r2SCAN meta-GGA gives the (31-2) facet of Bi2 Mg1 O4 in No. 12 (terminated by Bi over O, from the bulk band edges) an electron affinity (EA) of 2.86 eV.
r2SCAN meta-GGA gives the (001) surface of SmOCl in P4/nmm (ending in Cl over Sm, from the bulk band edges) (remark: 4f levels left out) an electron affinity (EA) of 2.29 eV.
r2SCAN meta-GGA gives the (102) surface of HfZrO4 in P-4m2 (ending in half a plane of O over half a plane of O and Zr, from the bulk band edges) an electron affinity (EA) of 3.41 eV.
HSE06 hybrid DFT gives the (100) facet of S4 Si1 Sn2 in No. 14 (terminated by Sn over S, from the bulk band edges) an electron affinity (EA) of 2.83 eV.
r2SCAN meta-GGA gives the (100) facet of cubic perovskite strontium hafnate (terminated by HfO2 over SrO, from the bulk band edges) an electron affinity (EA) of 0.87 eV.
r2SCAN+rVV10 gives the (001) facet of Bi2 Ge1 S4 in No. 62 (terminated by 2 S over Ge, from the bulk band edges) an electron affinity (EA) of 5.08 eV.
HSE06 hybrid DFT gives the (041) facet of Cs2 Li1 O4 V1 in No. 36 (terminated by Cs over CsO, O and V, from the bulk band edges) an electron affinity (EA) of -0.66 eV.
r2SCAN meta-GGA gives the (110) facet of Ba8 Hf1 O24 Ti7 in No. 107 (terminated by a half layer of O over Ba4HfTi3O4, from the bulk band edges) an electron affinity (EA) of 4.02 eV.
r2SCAN meta-GGA predicts that the (001) facet of stannite Cu2HgGeS4 in No. 121 (terminated by a half layer of Cu over 2 S, from the bulk band edges) has an electron affinity (EA) of 4.58 eV.
HSE06 hybrid DFT gives the (101) surface of CuAuAl2Te4 in I-4 (ending in Te over Al, from the bulk band edges) an electron affinity (EA) of 3.80 eV.
r2SCAN+U predicts that the (010) facet of nickel chromate in No. 63 (terminated by 2 O over Cr, from the bulk band edges) has an electron affinity (EA) of 6.63 eV.
r2SCAN+rVV10 predicts that the (110) facet of As4 Cd1 Mg1 Sn2 in No. 82 (terminated by CdSnAs2 over MgSnAs2, from the bulk band edges) has an electron affinity (EA) of 4.76 eV.